Simulation summary

crystal	case	method	remark	result
the transition state of the gas-phase oxidative addition IrCl(CO)3 + SiH2Cl2 → Ir(SiH2Cl)Cl2(CO)3	singlet path	ωB97X-D3(BJ)	-	Si-Cl distance (breaking bond) 2.22 Å; Si-Cl Mayer bond order (breaking bond) 0.86; Ir-Si distance (forming bond) 2.60 Å; Ir-Si Mayer bond order (forming bond) 0.51; Ir-Cl distance (forming bond) 2.55 Å; Ir-Cl Mayer bond order (forming bond) 0.30
reactant complex of the gas-phase abstraction Co(acac)2 + OH → Co(CH3C(O)CHC(CH2)O)(acac) + H2O	quintet; acac: acetylacetonate	r²SCAN-D4//ωB97X-D3(BJ)	not checked against measurements	enthalpy at 298 K relative to the separated reactants -82.8 kJ/mol
amorphous In-Zn oxide (In:Zn = 1:5)	Zn atom (bonded to 4 O; to 5 O without the defect; 2.35 Å from the defect) at an O vacancy with one H 2.6 Å away (charge +1; as H on metal; the missing O was bonded to 1 In and 3 Zn; the metals nearest to the vacant site are Zn at 2.4 Å, Zn at 2.6 Å, Zn at 2.7 Å, In at 2.9 Å and Zn at 3.1 Å)	LAK on r²SCAN geometries	such values missed their lab check; a learned potential made the glass; includes a lasting rearrangement of the glass; the sign means little, as η is near 1	quadrupole coupling C_Q of ⁶⁷Zn 19.1 MHz
Si0.5Ge0.5(001)-2×1 (clean)	band of the Si-Si stretch of SiH3 bonded to Si (mixed with the motion of the slab's own bonds; one mode per cell) at the reacting site after the step SiH4(g) → SiH3* + H* (at the two atoms of one dimer (bare Si and bare Si)), simulation cell of 2.5 nm²	PBEsol	not checked against measurements; the product may have lower forms	infrared intensity (per cell, field normal to the surface) 0.4 km/mol